According to DFT-r2SCAN, tetragonal FrRb₂TaO₄ (I-42m) (biaxial ε∥ = +1%, (001) plane) (remark: without LO-TO splitting) has a highest phonon wavenumber at q = 0 (without LO–TO splitting) of 829 cm⁻¹.

At the DFT-r2SCAN level, rhombohedral CrIr₃ (R-3m) shows a density of electronic states g(E) within roughly 0.4 eV on either side of the Fermi level of 0.679 states/eV per atom, a spin polarization P close to the Fermi level of 36.68 % and a highest Γ-point phonon frequency of the simulation cell of 243.1 cm⁻¹.

According to RS-DDH, tetragonal Ga₅NP₄ (I-4) has a theoretical Eg of 2.16 eV.

At the PET-OMat-S (machine-learned potential) level, 8H-silicon carbide (P6₃mc) (biaxial ε∥ = +1%, (0001) plane) shows a strain energy of 3.632 meV atom⁻¹ and an average in-plane stress (tensile positive) of 5.430 GPa.

According to DFT-PBEsol, KAgAu2Se2 (C2/m) has a theoretical Eg of 0.92 eV.

According to DFT-PBEsol, Y2In2S (R-3m) has a density of electronic states g(E) within roughly 0.2 eV on either side of the Fermi level of 0.612 states/eV per atom.

At the PET-OMAD-S (machine-learned potential) level, trigonal InGa₃PSb₃ (P3m1) (uniaxially strained by -3% along [1-100]) shows a lowest zone-centre optic mode frequency (negative when imaginary) of 27.91 cm⁻¹.

At the TASK level, ZnCdSn2P2As2 (C2) shows a CBM effective mass of 0.08 m_e.

At the r²SCAN+D3(BJ) level, monoclinic BiSbTe₅ (Cm) (uniaxially strained by -2% along [010]) shows an average volume per atom of 37.5 Å3/atom.

At the PET-OMat-S (machine-learned potential) level, tetragonal AgTi₄ (I4/mmm) shows a lowest zone-centre optic mode frequency (negative when imaginary) of 92.65 cm⁻¹.

At the optB88-vdW level, rhombohedral Cd₃HgS₂Se₂ (R3m) (biaxial ε∥ = +3%, (10-10) plane) shows an average volume per atom of 29.1 Å3/atom.

According to DFT-r2SCAN, orthorhombic B₅N₃P₂ (Imm2) has an average volume per atom of 8.0 Å3/atom.

At the SevenNet-0+D3(BJ) (machine-learned potential) level, monoclinic RbLiMg₃O₄ (Cm) shows a formation energy from the elements of -2.35 eV/atom.

At the PET-MAD-S 1.6 (machine-learned potential) level, monoclinic MgCd₂AsClI₂ (Pm) (remark: without LO-TO splitting) shows a highest phonon wavenumber at q = 0 (without LO–TO splitting) of 310 cm⁻¹.

At the DFT-PBEsol level, tetragonal ZrTa₃Nb₄ (P4/mmm) shows a density ρ of 11.57 g/cm³, a nearest-neighbor distance averaged over all atoms of 2.848 Å, a unit-cell edge length a of 4.670 Å, a c of 6.616 Å and a Zr-site bond length averaged over the 8 nearest neighbours of 2.888 Å.

At the DFT-PBEsol level, orthorhombic SnPb₂SiO₈ (Immm) shows an average volume per atom of 12.0 Å3/atom.